Task: estimate the PBEsol+D3(BJ) result for InGa3Te2SeS (space group Cm) (remark: doubtful: it includes the strain energy of another functional's geometry).
Answer: formation energy referenced to the Cm phases of In4Te2SeS and Ga4Te2SeS 31.17 meV atom⁻¹